## 3-atom Nb cluster on the bare m-HfO2(-111) surface, lowest-lying isomer found, unreacted with the support
rev-vdW-DF2 results
remark: the same calculation in r2SCAN+rVV10 missed its lab check
E/atom above the bulk metal: 2.25 eV

## HfC (hafnium carbide) (Fm-3m, no. 225), vacancy-mediated gallium diffusion, substituting for C, as a complex with a vacant C site
RPBE on r2SCAN geometries results
remark: the same calculation in r2SCAN missed its lab check
activation energy for diffusion with a frozen-in vacancy concentration: 2.96 eV

## gaseous NiCl2(SMe2), name: dichloro(dimethyl sulfide)nickel
binary-encounter-Bethe (BEB) theory on G0W0 levels//ωB97X-D3(BJ) results
remark: not checked against measurements
maximum total electron ionization cross section σ_max: 19.1 Å²
electron energy E_max at peak ionization cross section: 78 eV

## Zn grain-boundary diffusion in fcc Rh along the Σ5 (310)[001] symmetric tilt boundary
r²SCAN results
remark: this method missed its lab check
segregation energy referenced to the solute's lowest-energy site in bulk Rh (negative values favor segregation): -0.14 eV

## C interstitial near the polar-face interfaces of SiO2 on 4H-SiC, model 3, 5.4 Å deep on the 4H-SiC side of interface 2, C-face 4H-SiC(000-1)/SiO2, 1 C + 2 Si bonds at q = +2, 4 Si bonds at q = -2
HSE results
remark: one site in one model; this method missed its lab check; includes rebonding
vertical charge transition level (charge 0 to -1) above the valence-band maximum of 4H-SiC: 3.21 eV
structural relaxation energy after vertical charging, q = 0 to q = -1: 0.54 eV
vertical charge transition level (charge -1 to 0) above the valence-band maximum of 4H-SiC: 1.87 eV
structural relaxation energy after vertical charging, q = -1 to q = 0: 0.79 eV
total mass-weighted displacement, 0/-1: 2.1 amu^½ Å

## V_N near the Al2SiO5/GaN(0001) interface, 3.5 Å inside GaN from its N-polar (000-1) interface with Al2SiO5 (interface 2), bonded to 4 Ga
TASK results
remark: one site in one model; not converged with the cell's size; an unsure charge correction; the same calculation in HSE06 missed its lab check
thermodynamic charge transition level ε(+3/+1) referenced to the GaN valence band maximum: 0.84 eV

## GaMe3 adsorbed on Si(111), with one F on each top Si atom, adsorbed without dissociation, 0.87/nm²
r2SCAN+rVV10 results
remark: an idealized termination
shortest non-bonded adsorbate Ga to surface F distance: 2.58 Å

## (110)-oriented GaP with a clean surface, etch step (*P)2(*PCl)GaCl → the surface without it + GaCl(g) (GaCl leaving; once the site has reacted with 1 Cl2), 1.25 nm² surface cell
r2SCAN+rVV10 results
remark: it's only for a move to another site; the saddle may be that of another motion
q_Bader(Ga, reacting atom) at the TS: 0.82 e

## step in which adsorbed Ir(CH2CHCH2)2 and adsorbed O react to give adsorbed Ir(CH2CHCH2) and adsorbed CH2CH(CH2)O on Ir(100)
harmonic transition-state theory on optB88-vdW//rev-vdW-DF2 results
remark: the same calculation in rev-vdW-DF2 missed its lab check on barriers; only an estimate, as no saddle converged
log₁₀(k1/s⁻¹), forward step, per site with θ = 1 for each adsorbed reactant, T = 200 °C: -16.9
log₁₀(k1/s⁻¹), forward step, per site with θ = 1 for each adsorbed reactant, T = 300 °C: -11.4
log₁₀(k1/s⁻¹), forward step, per site with θ = 1 for each adsorbed reactant, T = 400 °C: -7.6
log10 of the reverse rate coefficient in s⁻¹ per surface site at 300 °C, for unit coverages of the reacting species: -9.7

## anatase TiO2(101) after fluorination to 10.3 F nm⁻², reaction Ti* + F* + H(Me2amd)(g) → Ti(Me2amd)* + HF(g) (Me2amd = N,N'-dimethylacetamidinate) at a top Ti atom (originally bonded to 4 O and 2 F), 1.16 nm² surface cell
rev-vdW-DF2//r2SCAN+rVV10 results
remark: not checked against measurements
ΔE of ligand uptake: 0.28 eV

## α-cristobalite SiO2(101) with 4.9 Q³ silanols/nm², surface O atom (bonded to H and Si, and to Ga of the adsorbate; donating an H bond to O; 0.1 Å below the adsorbate-free surface's top heavy atom) beside the adsorbed product of the step O-GaCl2* + Sb(SiMe3)3 → O-GaCl(Sb(SiMe3)2)* + SiMe3Cl (earlier: GaCl3 monomer binds at O-H and loses Cl as HCl), 0.61 nm⁻² coverage
PBEsol ΔSCF on r2SCAN+rVV10 geometries results
remark: its lab check passed, but had no case like this; the product may have lower forms; less sure, as electrons probably drifted into a level that the hole pulls down
O 1s BE (vs. E_vac of the adsorbate-free surface, one-point calibration to experiment): 539.09 eV
O 1s binding energy shift relative to the substrate peak: 1.15 eV

## gaseous GeBr3, name: tribromogermyl radical
binary-encounter-Bethe (BEB) theory on G0W0 levels//ωB97X-D3(BJ) results
remark: not checked against measurements
total electron-impact ionization cross section at 10 eV: 0.0813 Å²
total electron-impact ionization cross section at 12 eV: 0.848 Å²
total electron-impact ionization cross section at 15 eV: 3.75 Å²
total electron-impact ionization cross section at 20 eV: 8.02 Å²
total electron-impact ionization cross section at 30 eV: 13.0 Å²
total electron-impact ionization cross section at 50 eV: 16.1 Å²

## hydroxylated Al2O3(0001) of the α phase, with 15.3 bridging OH groups per nm², reaction O-H* + P(NMe2)3 → O-P(NMe2)2* + HNMe2 (first ligand exchange), 1.37 nm² supercell
r2SCAN+rVV10 results
transition-state Hirshfeld charge of the reacting hydrogen atom: 0.09 e
transition-state Hirshfeld charge of the reacting phosphorus atom: 0.37 e
transition-state Hirshfeld charge of the reacting nitrogen atom: -0.07 e
E_HOMO − E_vac of the slab after the reaction step with any gaseous product removed: -4.80 eV
post-reaction slab LUMO (vs. vacuum, any volatile product removed): -0.64 eV

## O-doped 2H-MoS2 (P63/mmc, 6.25% of S sites substituted, 2.3×10²¹ cm⁻³), periodically doped bulk layered solid, neutral dopants, cell held at the pristine r2SCAN+rVV10 size and shape, no spin-orbit interaction
HSE06 on r2SCAN+rVV10 geometries results
remark: not checked against measurements
energy shift on doping of the lowest component of the split conduction band minimum: 0.052 eV
unfolding weight of the lowest-energy CBM sublevel: 71 %
energy shift on doping of the second-lowest component of the split conduction band minimum: 0.209 eV
Bloch spectral weight of the next-to-lowest level of the split CB edge: 24 %

## GaN (gallium nitride), beryllium at an interstitial site adjacent to a substitutional boron impurity at the gallium site, defect charge 0, near-Cs geometry, strictly C1
r²SCAN results
d_min(B–N) at the defect: 1.434 Å
⟨d(Be–N)⟩ over 2 N neighbors of the defect Be: 1.646 Å
total magnetic moment (spin contribution): 0 μB

## Ga-Zn-O in the amorphous phase (Ga:Zn at. ratio 5:1), O atom (bonded to 3 Ga; 3.60 Å from the defect) at an O vacancy (charge +2; the missing O was bonded to 4 Ga; nearest metals Ga at 2.0 Å, Ga at 2.1 Å, Ga at 2.3 Å, Ga at 2.4 Å and Ga at 3.6 Å)
LAK on r2SCAN geometries results
remark: such values missed their lab check; a learned potential made the glass
NQCC C_Q for ¹⁷O: 4.62 MHz

## single-layer SnS-type SnSiS2 with upper Si/S and lower Sn/S atoms, polar initial guess, then relaxed
LDA results
remark: not checked against measurements; another form is lower than the polar one
lattice parameter (armchair): 4.274 Å
in-plane lattice constant along zigzag: 3.620 Å
height difference h between the uppermost and lowermost atomic planes: 2.74 Å
armchair component of the polar cation displacement: 0.471 Å
in-plane 2D electric polarization: 438 pC/m
ΔV (vacuum above minus vacuum below): -1.012 V

## monoclinic gallium oxide, substitutional sulfur impurity at the oxygen site adjacent to a substitutional iron impurity at the gallium site, charge +2, spin 5/2, on the O site with 3 Ga at a mean 1.91 Å and the Ga site with 6 O at a mean 2.00 Å, about C1 symmetry, nucleus: Ga with 4 O at 1.84 to 1.86 Å, 3.37 Å from the atom with the most spin
DD-PBE0 on HSE06 geometries results
spin-up minus spin-down electron count in the atom's Voronoi cell: 0.007 electrons

## Ca on Ga's site with added H near the interface of Si3N4 on the polar faces of GaN, 3.0 Å deep in GaN, interface 1, Ga-face (0001) GaN/Si3N4
r²SCAN results
remark: one site in one model; shallow levels aren't counted; its depth differs with its charge
thermodynamically stable charge state for all Fermi levels in the GaN gap: 0.00 e

## gas-phase protolysis Ru(acac)2(CO)2 + N2H4 → Ru(NH2NH)(acac)(CO)2 + Hacac, Hacac: acetylacetone (enol), acac: acetylacetonate
transition-state theory with Eckart tunneling on r2SCAN-D4//ωB97X-D3(BJ) results
remark: the same calculation in ωB97M-V missed its lab check on rates
decadic logarithm of the reaction rate constant in cm³ per molecule per second at 100 °C in the high-pressure limit: -26.2
decadic logarithm of the reaction rate constant in cm³ per molecule per second at 200 °C in the high-pressure limit: -23.7
decadic logarithm of the reaction rate constant in cm³ per molecule per second at 300 °C in the high-pressure limit: -22.1
decadic logarithm of the reaction rate constant in cm³ per molecule per second at 400 °C in the high-pressure limit: -20.9

## CH3OH* → CH2OH* + H* on Ru(0001) precovered with 1.3 cod nm⁻², 1.59 nm² cell, cod: 1,5-cyclooctadiene
RPBE//rev-vdW-DF2 results
remark: any barrier to entering the layer is left out
transition-state energy relative to the gas-phase reactant: 0.99 eV

## clean (10-10)-oriented AlN surface, Cl atom (bonded to Al of the surface) of reacted Cl2 (split into Cl (on Al) and Cl (on N)), 1.08 nm⁻² coverage
r2SCAN ΔSCF on r2SCAN+rVV10 geometries results
remark: its lab check passed, but had no case like this; other products may be lower
Cl 2p3/2 BE (vs. E_vac of the adsorbate-free surface, one-point calibration to experiment): 203.49 eV

## ZrN(100) slab, initially bare, with Br surface coverage of 14.3 atoms per square nanometre, 0.84 nm² surface cell
rev-vdW-DF2//r2SCAN+rVV10 results
remark: a rebuilt layer, which a real surface needn't reach; its electronic state is in doubt
vacuum level relative to the Fermi level: 5.36 eV
work function change relative to the unmodified surface: 2.64 eV

## gas-phase abstraction pathway from Ti(CH3)Cl3 + CH3 to Ti(CH2)Cl3 + CH4
transition-state theory with Eckart tunneling on r2SCAN-D4//ωB97X-D3(BJ) results
remark: not checked against measurements
decadic logarithm of the reaction rate constant in cm³ per molecule per second at 100 °C in the high-pressure limit: -14.9
decadic logarithm of the reaction rate constant in cm³ per molecule per second at 200 °C in the high-pressure limit: -14.6
decadic logarithm of the reaction rate constant in cm³ per molecule per second at 300 °C in the high-pressure limit: -14.3
decadic logarithm of the reaction rate constant in cm³ per molecule per second at 400 °C in the high-pressure limit: -14.1

## ZrSiO4 (zirconium silicate) (I4_1/amd, no. 141), oxygen vacancy adjacent to a substitutional phosphorus impurity at the silicon site, charge 0, spin 1/2, about Cs symmetry, nucleus: Si with 4 O at 1.62 to 1.63 Å, 7.3 Å from the atom with the most spin
DD-PBE0 on HSE06 geometries results
spin-up minus spin-down electron count in the atom's Voronoi cell: 0.002 electrons

## In-Ga-O in the amorphous phase (In:Ga at. ratio 1:2), O atom (bonded to 3 Ga; 2.71 Å from the defect) at an O vacancy (charge 0; the missing O was bonded to 2 In and 2 Ga; nearest metals In at 1.8 Å, Ga at 2.1 Å, Ga at 2.1 Å, In at 2.6 Å and Ga at 3.3 Å)
r²SCAN results
remark: not checked against measurements; a learned potential made the glass; with the core hole its sign may differ
initial-state O 1s core-level binding energy shift relative to the O average in the defect-free film: 0.47 eV
initial-state oxygen 1s core-electron binding energy minus that of the same atom without the defect: 0.28 eV

## first intermediate in the aqueous cleavage of the Si-N bond of Si(OH)F2-NHSiH3 (a cluster model of silicon nitride) by HF2⁻ with NH4⁺, 3 further explicit waters, etchant at 1 mol/L, its parts already together, associative path; at this point: adduct
B3LYP-D4/C-PCM results
Si–N distance to the leaving group: 1.747 Å

## amorphous In-Ga-Zn-O (In:Ga:Zn = 5:1:3), Zn atom (bonded to 3 O; to 4 O without the defect; 1.47 Å from the defect) at an O vacancy (charge 0; the missing O was bonded to 2 In and 2 Zn; nearest metals Zn at 1.5 Å, In at 1.9 Å, In at 2.0 Å, Zn at 2.9 Å and Zn at 3.5 Å)
r²SCAN results
remark: such values missed their lab check; a learned potential made the glass; the structure isn't a minimum in HSE06
electric quadrupole interaction constant C_Q(⁶⁷Zn): -13.9 MHz
quadrupolar asymmetry parameter ηQ: 0.35

## ZrO2(-111) (monoclinic, clean surface), band of the symmetric Si-C stretch of CH3 bonded to Si (one mode per cell) at the reacting site after the step SiMe3(NMe2) → SiMe3* + NMe2*, cell area 1.3 nm²
r2SCAN+rVV10 results
remark: the product may have lower forms
average interatomic distance in the bonds that stretch: 1.867 Å
Cartesian spring constant between the bonded atoms along the internuclear axis: 14.8 eV/Å²

## surface-fluorinated rutile-type SnO2(110) with an areal F density of 9.3 nm⁻², ligand transfer F* + Hhfac → hfac* + HF, which hands hfac to a top Sn atom (originally bonded to 5 O and 1 F), 1.29 nm² surface cell
rev-vdW-DF2//r2SCAN+rVV10 results
remark: not checked against measurements; its electronic state is in doubt; sensitive to the slab's thickness
reaction energy at infinite separation of both reactants and products: 0.58 eV
energy change on desorption of the gaseous product: 0.31 eV

## (Mg + Sb)-doped rutile TiO2 (12-f.u. cell, Ti sites substituted with 4 Mg and 8 Sb), lowest-energy configuration located, stress-free, space-group symmetry P42/mnm, ideal rutile axes with a ≤ b, clamped single domain at 0 K
GGA-PBEsol results
remark: the same calculation in r2SCAN+rVV10 missed its lab check; undoped rutile TiO2 comes out much too soft
effective dielectric constant along the b axis over a ±1 MV/cm field range: 12.0
b-axis polarisation at 1 MV/cm relative to zero field: 0.97 μC cm⁻²
volumetric capacitive energy density at 1 MV cm⁻¹ along b: 0.48 J/cm³

## HfZrO4 (HZO) (Pc, no. 7), substitutional nitrogen impurity at the oxygen site, 1Hf+2Zr-coordinated O site (mean 2.11 Å), net spin polarization 0 μB in the +3 charge state and 1 μB in the +2 charge state, +2 state taken in its metastable configuration
HSE results
remark: it has rearranged away from the named sites; a lower electronic state was found; one vibration describes it poorly; such values missed their lab check
Huang-Rhys parameter for charge state +3, from the relaxed geometry of charge state +2: 32
effective phonon energy ħΩ in charge state +3, along the +3/+2 configuration coordinate: 73 meV
Huang-Rhys parameter for charge state +2, from the relaxed geometry of charge state +3: 97
effective phonon energy ħΩ in charge state +2, along the +3/+2 configuration coordinate: 35 meV